With rev-vdW-DF2//r2SCAN+rVV10, we obtain for the reaction Co* + TiF4(g) → [1 Ti in Co's place, with 2 F adsorbed]* + CoF2(g) at a top Co atom (originally bonded to 5 O) on pristine CoO(100) surface (cell area 1.42 nm²) (remark: not checked against measurements; its electronic state is in doubt) a reaction energy of the conversion of 1.13 eV.